Calculated properties

Crystal; Case; Theory; Remark; one third of the trace of the static dielectric tensor at fixed strain; ε_min^S (static, smallest principal value); Intermediate principal static dielectric constant (strain-clamped); Highest principal static k value at fixed strain
scandium- and fluorine-doped tetragonal Hf0.5Zr0.5O2 (space group P42/nmc) with Sc on 6.25% of the cation sites and F on 3.12% of the anion sites; cell and ions relaxed to zero stress, single Hf15Zr15Sc2O62F2 SQS cell; HSE06 hybrid DFT; "the same calculation in r2SCAN+rVV10 missed its lab check; the cell is held, and may deform if free"; 61.5; 18.7; 64.7; 101.0
Sc/Nb co-doped tetragonal ZrO2 (P42/nmc) with 12.5% Sc and 12.5% Nb on the cation sites; cell and ions relaxed to zero stress, single Zr24Sc4Nb4O64 SQS cell; r²SCAN+rVV10; this method missed its lab check; 46.4; 19.9; 54.8; 64.4